Calculated properties

[r²SCAN] Si at the Σ3 (112)[1-10] symmetric tilt grain boundary (coherent twin) in bcc W, substituting for W, 8.13 solute atoms per nm² (remark: the solute changed the boundary's structure): smallest distance between an silicon atom and any tungsten atom = 2.58 Å, shortest Si-Si contact = 2.74 Å, q_Bader(Si solute) = -0.33 e, increase in normal expansion over the pure, solute-free grain boundary = -0.26 Å